## Mn<sub>3</sub>Fe<sub>7</sub>Ni<sub>2</sub>Pd<sub>2</sub> [P4mm]
SevenNet-l3i5 (machine-learned potential) results
bulk modulus B<sub>0</sub>: 180 GPa

## Hf4Zr4Mo3WIr4 [P-43m], +3% biaxial strain in the (001) plane
r2SCAN meta-GGA results
DOS near E<sub>F</sub> (about ±0.4 eV): 0.814 states/eV per atom
E<sub>strain</sub>: 35.21 meV per atom
avg. in-plane stress (+ = tension): 10.19 GPa

## Ni5Ag3In4 [P3m1]
r2SCAN-L results
E<sub>form</sub>: 0.05 eV atom⁻¹

## AuNi<sub>5</sub> [C2/m], at a pressure of 16 GPa
GGA-PBEsol results
average volume per atom: 10.9 Å3/atom

## Ru5RhCo10 [C222]
GGA-PBEsol results
DOS near E<sub>F</sub> (about ±0.4 eV): 1.487 states/eV per atom
near-E<sub>F</sub> spin polarization: -1.67 %
largest local spin magnetic moment μ<sub>spin</sub>: 1.072 μ_B

## Fe<sub>3</sub>Ir [P4/mmm], +3.6% biaxial strain in (001), no Poisson relaxation
PBEsol+DMFT results
maximum long-time d-shell magnetic moment in the paramagnetic phase: 2.447 μ_B
largest instantaneous d-shell magnetic moment: 2.714 μ_B

## Hg<sub>2</sub>Pb<sub>3</sub>SnS<sub>6</sub> [P3m1]
GGA-PBEsol results
average volume per atom: 23.5 Å3/atom

## Hf<sub>6</sub>NiGa<sub>2</sub> [P-62m]
GGA-PBEsol results
E<sub>form</sub>: -0.41 eV atom⁻¹

## Cs3In3As2 [R-3m], on the lattice of Cs3In3P2
HSE06 hybrid DFT results
remark: doubtful: the average over energy may be far from the value at the Fermi level itself, and can even change the other way
DOS near E<sub>F</sub> (about ±0.2 eV): 0.836 states/eV per atom

## VPtSe2Te2 [P3m1, trigonal]
DFT-LDA results
remark: doubtful: it includes the strain energy of another functional's geometry
E<sub>form</sub>: -0.38 eV atom⁻¹

## CsKMgPb [P2<sub>1</sub>/m]
HSE06 hybrid DFT results
calculated lowest direct bandgap: 0.560 eV

## HfCuSi<sub>2</sub> [P4/nmm]
SevenNet-l3i5 (machine-learned potential) results
single-crystal elastic constant C44: 82.04 GPa
Poisson's ratio (Hill): 0.297
speed of sound (longitudinal, polycrystalline): 5.376 km s⁻¹
aggregate shear-wave velocity V<sub>S</sub>: 2.891 km s⁻¹
Debye temperature from elastic wave velocities: 387.4 K

## ScInAl<sub>2</sub>N<sub>4</sub> [Cmmm]
r2SCAN meta-GGA results
remark: doubtful
electron effective mass m*: 0.34 m0

## TaNiGa [F-43m]
SevenNet-l3i5 (machine-learned potential) results
lowest optical phonon frequency at Γ (imaginary shown as negative): 156.1 cm^-1

## In<sub>3</sub>GaAl<sub>2</sub>As<sub>5</sub>P [Cm]
GGA-PBEsol results
threshold energy for strong absorption (10 per micrometer): 1.841 eV
optical reflectivity at a wavelength of 589 nm: 42.08 %
refractive index at 589 nm: 4.421
k at 589 nm: 1.069
refractive index at 193 nm: 1.031
k at 193 nm: 2.455

## Co<sub>7</sub>Au [Fm-3m]
GGA-PBEsol results
average volume per atom: 11.3 Å3/atom

## SnPd [Pnma]
rVV10 results
calculated band-gap energy: 0.00 eV
observed: band gap 0 eV (B31, a metal, no gap)

## TiO<sub>3</sub> [Cmcm]
DFT-LDA results
E<sub>form</sub>: -2.65 eV atom⁻¹

## Au<sub>3</sub>VTe<sub>4</sub> [P-42m]
rSCAN results
DOS near E<sub>F</sub> (about ±0.2 eV): 0.229 states/eV per atom

## Mn4Fe2InGa [Pmmm], on the lattice of Mn4Fe2AlGa
vdW-DF-cx results
net spin moment: 1.37 μ_B/atom

## MnRh2Sb [I4/mmm]
GGA-PBEsol results
remark: without LO-TO splitting
highest phonon wavenumber at q = 0 (without LO–TO splitting): 215 cm^-1

## TaNb<sub>5</sub>C<sub>6</sub> [R32], -0.5% isotropic strain within the (0001) plane
r2SCAN meta-GGA results
lattice strain Δd/d<sub>0</sub> of the (0001) planes: 0.180 %

## NbW<sub>3</sub>Se<sub>6</sub>Te<sub>2</sub> [P-6m2], under uniaxial strain of -0.8% in the [1-100] direction
HSE06+D3(BJ) results
DOS near E<sub>F</sub> (about ±0.4 eV): 0.199 states/eV per atom

## Mn3FeB3C [Pm], +0.8% biaxial strain in the (001) plane
PET-OMat-S (machine-learned potential) results
E<sub>strain</sub>: 1.354 meV per atom
avg. in-plane stress (+ = tension): 3.231 GPa